{"compound": "InGaP2(100) surface", "space_group": "Pmn21", "system": "film thickness 10.0 Å", "lab value": "bulk Ga0.5In0.5P (alloy, F-43m): band gap 1.9 eV (298 K, direct, random alloy (disordered Ga/In))", "method": "HSE06@PBE", "theoretical band gap [eV]": 1.68}
{"compound": "Ir2Pd", "space_group": "I4/mmm", "system": "point defect In_Pd, doped with 20% indium and biaxially strained by -0.8% in the (001) plane", "method": "WC", "density of states within about 0.4 eV of the Fermi level [states/eV per atom]": 1.079}
{"compound": "Hf2S2SeTe", "space_group": "P3m1", "system": "point defect Bi_Te, 1-in-4 replacement", "method": "rev-vdW-DF2", "remark": "doubtful: it includes the strain energy of another functional's geometry", "substitution energy [eV]": 1.56}
{"compound": "InCr3O4Cl4", "space_group": "Fmm2", "system": "isolated sheet, 1L nanosheet", "method": "rev-vdW-DF2", "mean electron effective mass [electron masses]": 1.00}
{"compound": "Au3Bi", "space_group": "Pmmn", "system": "(100) surface, 6.8 Å film", "method": "GGA-PBEsol", "mean distance to the nearest neighbour [Å]": 2.790, "distance between the film's outermost nuclei [Å]": 5.159, "shortest distance between two atoms [Å]": 2.701}
{"compound": "Hf3Zr2(001) surface", "space_group": "C2/m", "system": "film thickness 7.2 Å", "method": "GGA-PBE", "mean distance to the nearest neighbour [Å]": 3.037, "distance between the film's outermost nuclei [Å]": 5.887, "shortest distance between two atoms [Å]": 2.969}
{"compound": "wurtzite AlP", "space_group": "P63mc", "system": "point defect Ge_Al, 1-in-18 replacement", "method": "GGA-PBEsol", "substitution energy [eV]": 1.75}
{"compound": "NiCu2", "system": "(111)-cut slab, thickness ≈ 13 Å, Pt substituted for the outermost Cu", "method": "GGA-PBEsol", "density of states within about 0.2 eV of the Fermi level [states/eV per atom]": 0.992, "spin polarisation near the Fermi level [%]": -55.16, "largest spin moment on one atom [μB]": 0.737}
{"compound": "W3Mo4", "space_group": "C2/m", "method": "PET-MAD-S 1.6 (machine-learned potential)", "remark": "without LO-TO splitting", "highest zone-center phonon frequency [cm⁻¹]": 217}
{"compound": "3C-AlN(110) surface", "system": "film thickness 4.7 Å", "lab value": "AlN (P63mc): ionisation energy 9.5 eV (air-exposed epitaxial film, unchanged after sputter and anneal, synchrotron ARUPS)", "method": "SCAN", "ionization potential [eV]": 5.39}
{"compound": "CsGeBr2Cl", "space_group": "Cm", "system": "(010) surface, 4.0 Å film", "method": "BLYP", "theoretical smallest direct gap [eV]": 3.487}
{"compound": "Zn2STe", "space_group": "R3m", "system": "neutral Zn-on-Te antisite, 28-atom cell", "method": "PBE+D3", "theoretical gap between filled and empty levels [eV]": 0.411}